First-principles data

At the DFT (r2SCAN) level, CaHf2ZrN4 (calcium hafnium zirconium nitride) (space group No. 11) (metal: Ca) shows a cathodic limit vs. Ca of 0.00 V, a theoretical Ca capacity of the first reduction plateau of 0 mAh/g, an oxidation potential vs. Ca metal of 0.98 V and a Qox (first step, Ca extraction) of 49 mAh/g.